Simulation summary

* bare TiN(100), surface Ti atom (bonded to 5 N, and to C of the adsorbate; 0.1 Å above the adsorbate-free surface's top heavy atom) beside the adsorbed product of the step AlMe2(OiPr) → AlMe(OiPr)* + Me*, coverage 0.86 per nm²: r2SCAN ΔSCF on r2SCAN+rVV10 geometries (remark: its lab check passed, but had no case like this; the program warned about the relaxation's electronic state; its calibration, in a metal, may not carry over; the product may have lower forms) binding energy of the Ti 2p3/2 photoemission line (zero at the Fermi level, calibrated using one measured line) 455.05 eV